When trigonal Pt2Ti3C2 [P-3m1] is calculated with r²SCAN, the elastic shear modulus is 83 GPa and the Young's modulus is 221 GPa. When monoclinic GaCu2S3 [Cc] is calculated with r²SCAN, the density ρ is 4.46 g cm⁻³, the energy relative to competing phases is -4 meV atom⁻¹, the cohesive energy of the solid is 3.83 eV/atom and the density of states at the Fermi level is 0.50 per eV per atom. We ran HSEsol on monoclinic Sn11HgLi8Br32 [C2/m] and found that its V/N is 31.2 Å³/atom. We ran r²SCAN on rhombohedral Ga10Pt2Ni3 [R-3m] and found that its bulk modulus B is 126 GPa. We ran r2SCAN+U on Cs2CuV2O8 [P21] (remark: the magnetic order is undecided) and found that its maximum local magnetic moment is 0.76 Bohr magnetons, its μ_0M_s is 0.05 T and its E(lowest non-FM order) − E(FM) is 0.0 meV per magnetic atom. We ran r2SCAN+rVV10 on a (01-13)-oriented trigonal Bi4Na3Te8 surface [P-3m1] and found that its surface formation energy is 0.36 J/m². When a (010)-oriented vaterite-type YBO3 surface [C2/c] is calculated with r²SCAN, the surface formation energy is 0.91 J/m². We ran r2SCAN+rVV10 on cubic Mo4SiTe8 [F-43m] and found that its V/N is 24.7 Å³/atom. We ran r2SCANh on rhombohedral TiAl6NiO12 [R-3] and found that its calculated band gap Eg is 3.82 eV. We ran r²SCAN on monoclinic LuLi3O3 [P2_1/m] and found that its formation energy from the elements is -2.62 eV/atom. We ran r²SCAN on O3-ScNaO2 and found that its elastic shear modulus is 80 GPa and its Young's modulus is 194 GPa. When tetragonal SnAl2BeN4 [I-42m] is calculated with r²SCAN, the density ρ is 4.60 g cm⁻³, the energy relative to competing phases is 60 meV atom⁻¹ and the cohesive energy of the solid is 5.18 eV/atom. When AlSiAsO6 [P42nm] is calculated with r²SCAN, the elastic shear modulus is 182 GPa and the Young's modulus is 444 GPa. We ran r2SCAN+rVV10 on W9Se6S11 [C2/m] and found that its formation energy from the elements is -0.72 eV/atom. When Cu2Ga3Al3TeS9 [P1] is calculated with r²SCAN, the formation energy from the elements is -0.87 eV/atom. We ran HSE06, as a correction to r2SCAN+rVV10 on a (010)-oriented orthorhombic ordered CdSe0.75S0.25 surface [Pmn2_1] and found that its HSE06 ionization potential of the most stable surface is 6.38 eV and its HSE06 electron affinity is 4.60 eV.